As measured, Ca3Al2N4 (monoclinic, first polymorph) has a density of 3.097 g/cm³ (single crystal, calculated from X-ray cell).
Q: What does DFT-r2SCAN give for Ca3Al2N4 [P212121]?
A: The modulus of rigidity (G) is 75.9 GPa, the Young's modulus is 187 GPa, the Poisson's coefficient ν is 0.23, the volumetric mass density is 3.12 g/cm^3, the incompressibility K is 117 GPa and the universal anisotropy factor AU is 0.15.

Task: estimate the DFT-r2SCAN result for Ca2ZnPtO6 [P21/c].
Answer: modulus of rigidity (G) 52.6 GPa, Young's modulus 141 GPa, Poisson's coefficient ν 0.34, volumetric mass density 6.26 g/cm^3, incompressibility K 149 GPa and universal anisotropy factor AU 0.28

Q: What does DFT-r2SCAN give for Cu2AgZn8 [C2/m]?
A: The modulus of rigidity (G) is 36.6 GPa, the Young's modulus is 98.8 GPa, the Poisson's coefficient ν is 0.35, the volumetric mass density is 8.38 g/cm^3, the incompressibility K is 110 GPa and the universal anisotropy factor AU is 3.2.

Q: What does DFT-r2SCAN give for HfZrGe2Sb2 [P4mm, #99]?
A: The modulus of rigidity (G) is 79.8 GPa, the Young's modulus is 192 GPa, the Poisson's coefficient ν is 0.20, the volumetric mass density is 8.70 g/cm^3, the incompressibility K is 107 GPa and the universal anisotropy factor AU is 0.14.

Q: What does DFT-r2SCAN give for Hf2TiIr3 [Immm, #71]?
A: The modulus of rigidity (G) is 89.7 GPa, the Young's modulus is 237 GPa, the Poisson's coefficient ν is 0.32, the volumetric mass density is 16.1 g/cm^3, the incompressibility K is 221 GPa and the universal anisotropy factor AU is 0.52.

Q: What does DFT-r2SCAN give for K3VO2(SO4)2 [P21, #4]?
A: The modulus of rigidity (G) is 12.6 GPa, the Young's modulus is 32.2 GPa, the Poisson's coefficient ν is 0.27, the volumetric mass density is 2.52 g/cm^3, the incompressibility K is 23.4 GPa and the universal anisotropy factor AU is 0.38.

In the lab, La2NiO4 (Fmmm) shows a density of 7.02 g/cm³ (powder, 298 K, from literature cell parameters, X-ray density).
Q: What does r2SCAN+U give for K2NiF4-type La2NiO4?
A: The modulus of rigidity (G) is 78.4 GPa, the Young's modulus is 202 GPa, the Poisson's coefficient ν is 0.29, the volumetric mass density is 7.04 g/cm^3, the incompressibility K is 159 GPa and the universal anisotropy factor AU is 0.28.

Q: What does DFT-r2SCAN give for Sr2AgFe2N3 [C2/c, #15]?
A: The modulus of rigidity (G) is 44.0 GPa, the Young's modulus is 112 GPa, the Poisson's coefficient ν is 0.27, the volumetric mass density is 5.64 g/cm^3, the incompressibility K is 81.4 GPa and the universal anisotropy factor AU is 0.49.

Task: estimate the DFT-r2SCAN result for Sc4CoRh3 [P4/mmm, #123].
Answer: modulus of rigidity (G) 62.9 GPa, Young's modulus 163 GPa, Poisson's coefficient ν 0.30, volumetric mass density 6.97 g/cm^3, incompressibility K 135 GPa and universal anisotropy factor AU 0.05

Q: What does DFT-r2SCAN give for NiPdO [P4/mmm, #123]?
A: The modulus of rigidity (G) is 38.4 GPa, the Young's modulus is 107 GPa, the Poisson's coefficient ν is 0.39, the volumetric mass density is 8.67 g/cm^3, the incompressibility K is 168 GPa and the universal anisotropy factor AU is 5.4.

Task: estimate the DFT-r2SCAN result for Sr3Pd4Si2 [C2/m].
Answer: modulus of rigidity (G) 19.2 GPa, Young's modulus 52.0 GPa, Poisson's coefficient ν 0.35, volumetric mass density 5.95 g/cm^3, incompressibility K 58.3 GPa and universal anisotropy factor AU 0.92

Q: What does DFT-r2SCAN give for YAg(SeO4)2 [R-3, #148]?
A: The modulus of rigidity (G) is 14.8 GPa, the Young's modulus is 39.3 GPa, the Poisson's coefficient ν is 0.33, the volumetric mass density is 4.78 g/cm^3, the incompressibility K is 37.1 GPa and the universal anisotropy factor AU is 0.85.